crystal; theory; shortest interatomic distance to Ru at the equilibrium adsorption site (lowest in energy) [angstrom]; height above the topmost atom of the clean surface at the most stable adsorption site [angstrom]; net Bader charge at the lowest-energy adsorption site [e]; magnitude of the adatom's Hirshfeld magnetic moment (spin only) at the lowest-energy site [μB]
single Sn atom adsorbed on Ru(0001) with a monolayer of H in the fcc hollow sites; r2SCAN+rVV10; 2.72; 1.25; 0.54; 0.00